Simulation summary

formula, symmetry, theory, result
SrCaMg2Si2, "P4mm, No. 99", r²SCAN, E_f -0.47 eV per atom
HgFe2NbO6, "P-1, No. 2", r²SCAN+U, maximum local magnetic moment 3.91 μ_B; volume magnetization μ0M 0.00 T; energy gain of the FM state over the most stable alternative spin configuration -108 meV per magnetic atom
Y3CoPd2Sn3, "P-62m, No. 189", r²SCAN, average volume per atom 20.9 Å³/atom
pyrochlore Lu2V2O7, -, r²SCAN+U, E_f -3.18 eV per atom